First-principles data

monoclinic Cd₂Si₂As₃P (C2) by r²SCAN -> mean Cd on-site force constant 91 N/m, mean Si on-site force constant 209 N/m, mean As on-site force constant 171 N/m, mean P on-site force constant 181 N/m